Simulation summary

TaW3 (Cmmm) was studied in PET-OMAD-S (machine-learned potential) (remark: without LO-TO splitting), where its highest phonon wavenumber at q = 0 (without LO–TO splitting) equals 204 cm^-1. NaCl-type LiI ((001) plane strained biaxially by +1.5%) was studied in mBJ, where its theoretical smallest valence-to-conduction band gap at the same k-point equals 5.675 eV. As measured, unstrained LiI (NaCl structure, Fm-3m) has a band gap of 6.1 eV. Within GGA-PBEsol, NaNbS2 (P63/mmc) (-0.5% axial strain in the [0001] direction) is found to have an a-axis lattice constant of 3.378 angstrom, a c of 14.11 angstrom, a crystallographic density D_x of 4.288 g/cm^3, an average nearest-neighbor distance of 2.560 angstrom, a minimum distance from S to its nearest neighbors of 2.485 angstrom and a longest S–X distance (X = first-shell neighbor) of 2.485 angstrom. Measurements on unstrained NaNbS2 (P63/mmc) find a = 3.336, c = 14.52 Å. Within PET-OMAD-S (machine-learned potential), W4Nb (R-3m) is found to have a C44 of 103.8 GPa, a Poisson's ratio (Hill) of 0.328, a longitudinal sound velocity v_l (polycrystalline) of 4.844 km s⁻¹, a transverse wave speed c_T in a polycrystalline solid of 2.453 km s⁻¹ and a Debye temperature (elastic) of 324.7 K.